DFT results

- melt-quenched amorphous InGaZnO$_{4}$ (quench rate 270 K/ps), O atom (bonded to 2 In, 1 Ga and 1 Zn; 3.43 Å from the defect) at an O vacancy holding two H (charge 0; as two H on metals; the missing O was bonded to 1 In, 1 Ga and 2 Zn; nearest metals Ga at 1.9 Å, Zn at 2.1 Å, Zn at 3.1 Å, In at 3.3 Å and In at 3.4 Å): DFT (r2SCAN) (remark: such values missed their lab check; a learned potential made the glass; includes a lasting rearrangement of the glass) C_Q(¹⁷O) 2.93 MHz, quadrupolar asymmetry parameter η$_{Q}$ 0.75